Calculated properties

crystal; case; functional; remark; result
H loss from SiH3CH3* to give SiH2CH3* and H* on the Si-terminated (10-12) facet of TaSi2 already carrying 11.8 Si adatoms per nm²; 1.53 nm² cell; harmonic transition-state theory on r²SCAN+rVV10//rev-vdW-DF2; the same calculation in rev-vdW-DF2 missed its lab check on clean surfaces' barriers; "log10 of the forward rate constant in s⁻¹ (200 °C) 7.0; log10 of the forward rate constant in s⁻¹ (300 °C) 7.8; log10 of the forward rate constant in s⁻¹ (400 °C) 8.4; log10 of the backward rate constant in s⁻¹ (300 °C, per site at unit coverages) -3.6; log10 of the reaction probability per collision from the gas (300 °C) -4.0"
reaction Ru(chd)(CO)3* → Ru(CO)3* + chd* on Ru(10-15) precovered with 5.9 O per nm²; 1.69 nm² cell, chd: 1,3-cyclohexadiene; harmonic transition-state theory on r²SCAN+rVV10//rev-vdW-DF2; "the same calculation in rev-vdW-DF2 missed its lab check on clean surfaces' barriers; a ligand is bound by another atom than usual; the layer rearranges into a higher form than its reference, and a lower one may exist; an adsorbed state may be short-lived; the barrier may be far too high, as the path may not begin at the reactant's lowest pose; the search may have missed a lower arrangement of the layer; DFT didn't follow the whole path; may be too fast, as any rise to the separated fragments isn't counted"; "log10 of the forward rate constant in s⁻¹ (200 °C) -2.8; log10 of the forward rate constant in s⁻¹ (300 °C) 0.2; log10 of the forward rate constant in s⁻¹ (400 °C) 2.4"
scission of surface-bound CHCCHCHCO into surface-bound CHCHCCH and CO on Pt(111); -; harmonic transition-state theory on RPBE//rev-vdW-DF2; -; "log10 of the forward rate constant in s⁻¹ (200 °C) 7.4; log10 of the forward rate constant in s⁻¹ (300 °C) 8.5; log10 of the forward rate constant in s⁻¹ (400 °C) 9.3; log10 of the backward rate constant in s⁻¹ (300 °C, per site at unit coverages) 4.0"
CHNC_ads → CH_ads + CN_ads on ScSi(010) (Sc/Si-term., c < a < b); -; harmonic transition-state theory on optB88-vdW//rev-vdW-DF2; the same calculation in rev-vdW-DF2 missed its lab check on barriers; "log10 of the forward rate constant in s⁻¹ (200 °C) 4.5; log10 of the forward rate constant in s⁻¹ (300 °C) 6.0; log10 of the forward rate constant in s⁻¹ (400 °C) 7.1; log10 of the backward rate constant in s⁻¹ (300 °C, per site at unit coverages) -5.0"
the reaction Si2Cl6* → SiCl2SiCl3* + Cl* on Si-terminated C54-TiSi2(111) precovered with 8.8 Si per nm²; 1.36 nm² cell; harmonic transition-state theory on optB88-vdW//rev-vdW-DF2; "the same calculation in rev-vdW-DF2 missed its lab check on clean surfaces' barriers; DFT didn't follow the whole path"; "log10 of the forward rate constant in s⁻¹ (200 °C) 7.1; log10 of the forward rate constant in s⁻¹ (300 °C) 8.0; log10 of the forward rate constant in s⁻¹ (400 °C) 8.6; log10 of the backward rate constant in s⁻¹ (300 °C, per site at unit coverages) 2.5; log10 of the reaction probability per collision from the gas (300 °C) -3.3"
MoO2Cl* → MoOCl* + O* step on Mo3Si(110) with Si termination and 8.9 O per nm² preadsorbed; 1.35 nm² cell; harmonic transition-state theory on r²SCAN+rVV10//rev-vdW-DF2; "the same calculation in rev-vdW-DF2 missed its lab check on clean surfaces' barriers; the surface itself rearranges; the layer rearranges into a higher form than its reference, and a lower one may exist; the layer has a lower arrangement that the search missed; the barrier may be far too high, as the path may not begin at the reactant's lowest pose"; "log10 of the forward rate constant in s⁻¹ (200 °C) 6.7; log10 of the forward rate constant in s⁻¹ (300 °C) 7.8; log10 of the forward rate constant in s⁻¹ (400 °C) 8.6"
MoI4(ads) → MoI3(ads) + I(ads) on Si-terminated Mo5Si3(110); -; harmonic transition-state theory on rev-vdW-DF2; "this method missed its lab check on barriers; it probably has a faster way to split; only an estimate, as no saddle converged"; "log10 of the forward rate constant in s⁻¹ (200 °C) 8.6; log10 of the forward rate constant in s⁻¹ (300 °C) 9.3; log10 of the forward rate constant in s⁻¹ (400 °C) 9.7; log10 of the backward rate constant in s⁻¹ (300 °C, per site at unit coverages) -11.0; log10 of the reaction probability per collision from the gas (300 °C) 0.0"
SiF4* dissociation to SiF3* + F* on the CoSi2(110) surface exposing both Co and Si; -; harmonic transition-state theory on r²SCAN+rVV10//rev-vdW-DF2; the same calculation in rev-vdW-DF2 missed its lab check on barriers; "log10 of the forward rate constant in s⁻¹ (200 °C) 2.9; log10 of the forward rate constant in s⁻¹ (300 °C) 4.4; log10 of the forward rate constant in s⁻¹ (400 °C) 5.5; log10 of the backward rate constant in s⁻¹ (300 °C, per site at unit coverages) 0.5; log10 of the reaction probability per collision from the gas (300 °C) -8.0"
reaction Ni(iPr-amd)2* → Ni(iPr-amd)* + iPr-amd* on Al/Ni-terminated NiAl(110) precovered with 2.4 CH3 per nm²; 1.64 nm² cell, iPr-amd: N,N'-diisopropylacetamidinate; harmonic transition-state theory on optB88-vdW//rev-vdW-DF2; "the same calculation in rev-vdW-DF2 missed its lab check on clean surfaces' barriers; only an estimate, as no saddle converged; may be too fast, as any rise to the separated fragments isn't counted"; "log10 of the forward rate constant in s⁻¹ (200 °C) 7.3; log10 of the forward rate constant in s⁻¹ (300 °C) 8.3; log10 of the forward rate constant in s⁻¹ (400 °C) 9.0"
the reaction MoH2Cp2* → MoH2(cyclo[CCHCHCHCH])(Cp)* + H* on Mo(110) precovered with 10.3 CO per nm²; 1.75 nm² cell; harmonic transition-state theory on r²SCAN+rVV10//rev-vdW-DF2; "the same calculation in rev-vdW-DF2 missed its lab check on clean surfaces' barriers; an adsorbate's ring lies on the surface, and has nearly left its metal; an adsorbed state may be short-lived; the barrier may be far too high, as the path may not begin at the reactant's lowest pose; may be too fast, as any rise to the separated fragments isn't counted"; "log10 of the forward rate constant in s⁻¹ (200 °C) 1.4; log10 of the forward rate constant in s⁻¹ (300 °C) 3.6; log10 of the forward rate constant in s⁻¹ (400 °C) 5.1"
reaction (MeCp)* → cyclo[C(CH2)CHCHCHCH]* + H* on Hf/N-terminated HfN(100); -; harmonic transition-state theory on RPBE//rev-vdW-DF2; -; "log10 of the forward rate constant in s⁻¹ (200 °C) 0.1; log10 of the forward rate constant in s⁻¹ (300 °C) 2.2; log10 of the forward rate constant in s⁻¹ (400 °C) 3.7; log10 of the backward rate constant in s⁻¹ (300 °C, per site at unit coverages) -1.4"
the reaction Zr(CH3O)(MeCp)2* → Zr(CH3O)(MeCp)* + (MeCp)* on Si-terminated ZrSi2(021) (axes c < a < b); -; harmonic transition-state theory on rev-vdW-DF2; "this method missed its lab check on barriers; a much lower path may exist"; "log10 of the forward rate constant in s⁻¹ (200 °C) 1.7; log10 of the forward rate constant in s⁻¹ (300 °C) 3.7; log10 of the forward rate constant in s⁻¹ (400 °C) 5.1; log10 of the backward rate constant in s⁻¹ (300 °C, per site at unit coverages) -2.6"
reaction SiH2Cl2* → SiHCl2* + H* on Si-terminated NbSi2(10-12) precovered with 7.8 CH3 per nm²; 1.53 nm² cell; harmonic transition-state theory on optB88-vdW//rev-vdW-DF2; "the same calculation in rev-vdW-DF2 missed its lab check on clean surfaces' barriers; the surface itself rearranges; it may split as it lands; the layer rearranges into a higher form than its reference, and a lower one may exist; may include a further rebuilding of the surface; the barrier may be far too high, as the top wasn't joined to the reactant; no saddle, as the path falls straight to the products"; "log10 of the forward rate constant in s⁻¹ (200 °C) 0.5; log10 of the forward rate constant in s⁻¹ (300 °C) 2.2; log10 of the forward rate constant in s⁻¹ (400 °C) 3.5"
reaction Al(CH3CH(CH2)CH3)3Cl* → Al(CH3CH(CH2)CH3)2Cl* + CH3CH(CH2)CH3* on Al/Cu-terminated θ-CuAl2(101); -; harmonic transition-state theory on RPBE//rev-vdW-DF2; -; "log10 of the forward rate constant in s⁻¹ (200 °C) 6.7; log10 of the forward rate constant in s⁻¹ (300 °C) 7.7; log10 of the forward rate constant in s⁻¹ (400 °C) 8.4; log10 of the backward rate constant in s⁻¹ (300 °C, per site at unit coverages) 0.5"
the reaction SiFN(CH3)2* → SiN(CH3)2* + F* on Mo/Si-terminated tetragonal MoSi2(110); -; harmonic transition-state theory on RPBE//rev-vdW-DF2; -; "log10 of the forward rate constant in s⁻¹ (200 °C) 2.9; log10 of the forward rate constant in s⁻¹ (300 °C) 4.6; log10 of the forward rate constant in s⁻¹ (400 °C) 5.8; log10 of the backward rate constant in s⁻¹ (300 °C, per site at unit coverages) 9.7"
elementary step Ir(CH2CHCH2)3* → Ir(CH2CHCH2)2(CH2CCH2)* + H* on CH3C-covered Ir(111) with 5.0 preadsorbed CH3C per nm²; 1.61 nm² cell; harmonic transition-state theory on rev-vdW-DF2; "this method missed its lab check on clean surfaces' barriers; the barrier may be too low, as DFT didn't follow the whole path"; "log10 of the forward rate constant in s⁻¹ (200 °C) 10.1; log10 of the forward rate constant in s⁻¹ (300 °C) 10.7; log10 of the forward rate constant in s⁻¹ (400 °C) 11.1; log10 of the backward rate constant in s⁻¹ (300 °C, per site at unit coverages) -4.8"
CH3NH2* → CH3NH* + H*, Al/Cu-terminated η2-CuAl(001), axes b < c < a; -; harmonic transition-state theory on optB88-vdW//rev-vdW-DF2; the same calculation in rev-vdW-DF2 missed its lab check on barriers; "log10 of the forward rate constant in s⁻¹ (200 °C) 5.3; log10 of the forward rate constant in s⁻¹ (300 °C) 6.7; log10 of the forward rate constant in s⁻¹ (400 °C) 7.6; log10 of the backward rate constant in s⁻¹ (300 °C, per site at unit coverages) 2.8; log10 of the reaction probability per collision from the gas (300 °C) 0.0"
the reaction Rh(C2H4)2(acac)* → Rh(C2H4)2* + acac* on Rh(211) precovered with 11.2 H per nm²; 1.78 nm² cell, acac: acetylacetonate; harmonic transition-state theory on RPBE//rev-vdW-DF2; "may be too fast, as any rise to the separated fragments isn't counted; the reactant is unbound in this method, so this means little"; "log10 of the forward rate constant in s⁻¹ (200 °C) 9.5; log10 of the forward rate constant in s⁻¹ (300 °C) 10.3; log10 of the forward rate constant in s⁻¹ (400 °C) 10.9"
the reaction Co(CH2CHCH2)(CO)3* → Co(CO)3* + CH2CHCH2* on Co/Si-terminated CoSi(100) precovered with 2.6 N(CH3)2 per nm²; 1.56 nm² cell; harmonic transition-state theory on rev-vdW-DF2; "this method missed its lab check on clean surfaces' barriers; an adsorbed state may be short-lived; the path may rise further; only an estimate, as no saddle converged; may be too fast, as any rise to the separated fragments isn't counted; further bonds break past the saddle"; "log10 of the forward rate constant in s⁻¹ (200 °C) 8.0; log10 of the forward rate constant in s⁻¹ (300 °C) 9.0; log10 of the forward rate constant in s⁻¹ (400 °C) 9.7"
CHCC* dissociation to CCC* + H* on the RuAl(110) surface exposing both Al and Ru; -; harmonic transition-state theory on r²SCAN+rVV10//rev-vdW-DF2; "the same calculation in rev-vdW-DF2 missed its lab check on barriers; the slab's lower magnetic state isn't used"; "log10 of the forward rate constant in s⁻¹ (200 °C) 5.1; log10 of the forward rate constant in s⁻¹ (300 °C) 6.5; log10 of the forward rate constant in s⁻¹ (400 °C) 7.6; log10 of the backward rate constant in s⁻¹ (300 °C, per site at unit coverages) 6.1"
C2H4* dissociation to CH2CH* + H* on the Ti5Si3(0001) surface exposing both Si and Ti; -; harmonic transition-state theory on r²SCAN+rVV10//rev-vdW-DF2; "the same calculation in rev-vdW-DF2 missed its lab check on barriers; run without spin, with rev-vdW-DF2's change with spin added; the program warned about an electronic state"; "log10 of the forward rate constant in s⁻¹ (200 °C) 6.0; log10 of the forward rate constant in s⁻¹ (300 °C) 7.3; log10 of the forward rate constant in s⁻¹ (400 °C) 8.1; log10 of the backward rate constant in s⁻¹ (300 °C, per site at unit coverages) -3.6; log10 of the reaction probability per collision from the gas (300 °C) 0.0"
the reaction Al(CH3)2Cl* → Al(CH3)2* + Cl* on Al/Ir-terminated IrAl(110) precovered with 2.9 CH2CHCH2 per nm²; 1.02 nm² cell; harmonic transition-state theory on rev-vdW-DF2; "this method missed its lab check on clean surfaces' barriers; the layer rearranges into a higher form than its reference, and a lower one may exist; may be too fast, as any rise to the separated fragments isn't counted"; "log10 of the forward rate constant in s⁻¹ (200 °C) -0.8; log10 of the forward rate constant in s⁻¹ (300 °C) 1.5; log10 of the forward rate constant in s⁻¹ (400 °C) 3.1; log10 of the reaction probability per collision from the gas (300 °C, if the layer doesn't block it) -2.7"
WBr5* dissociation into WBr4* and Br* on the Si-terminated (112) surface of tetragonal WSi2 with 7.2 preadsorbed H atoms per nm²; 1.24 nm² cell; harmonic transition-state theory on RPBE//rev-vdW-DF2; "the layer rearranges into a higher form than its reference, and a lower one may exist; may be too fast, as any rise to the separated fragments isn't counted; the reactant is unbound in this method, so this means little"; "log10 of the forward rate constant in s⁻¹ (200 °C) 13.0; log10 of the forward rate constant in s⁻¹ (300 °C) 13.0; log10 of the forward rate constant in s⁻¹ (400 °C) 12.9"
dissociation of adsorbed SiH3Cl into adsorbed SiH3 and Cl on the Ni-covered, Si-terminated NiSi2(111) surface (15.6 Ni nm⁻²); 1.15 nm² cell; harmonic transition-state theory on optB88-vdW//rev-vdW-DF2; the same calculation in rev-vdW-DF2 missed its lab check on clean surfaces' barriers; "log10 of the forward rate constant in s⁻¹ (200 °C) 9.0; log10 of the forward rate constant in s⁻¹ (300 °C) 9.6; log10 of the forward rate constant in s⁻¹ (400 °C) 10.1; log10 of the backward rate constant in s⁻¹ (300 °C, per site at unit coverages) 9.0; log10 of the reaction probability per collision from the gas (300 °C) 0.0"